Calculated properties

hybrid DFT (HSE06) predicts that ordered Al$_{0.875}$In$_{0.125}$P [P$\bar{3}$m1] (remark: doubtful: it includes the strain energy of another functional's geometry) has a ΔE$_{mix}$ vs. P63/mmc AlP and P63/mmc InP of 33.68 meV/atom.